Sn2PbSi5 (space group P-42m), -2.25% uniaxial strain along [001] by GFN1-xTB (tight binding) => lowest optical phonon at the zone centre (negative if imaginary) 26.03 cm⁻¹
digallium pentatelluride (space group I4/m) by MACE-MPA-0 (machine-learned potential) => lowest optical phonon at the zone centre (negative if imaginary) 53.94 cm⁻¹
AgGa3As2Se2 (space group P-4m2), -1.2% biaxial strain in the (110) plane by r2SCAN => lowest optical phonon at the zone centre (negative if imaginary) 29.22 cm⁻¹
Zn2GaNO2 (space group Cmc2_1) by PBEsol => lowest optical phonon at the zone centre (negative if imaginary) 102.4 cm⁻¹